Calculated properties

r2SCAN run on WSi2 (space group I4/mmm), Ni migration by the interstitial mechanism finished: μ(Ni) at the transition state = 0.0 μ_B, V_rel (saddle point) = 19.3 Å^3, d_min(Ni-Si) at the TS = 2.01 Å, d_min(Ni-W) at the TS = 2.33 Å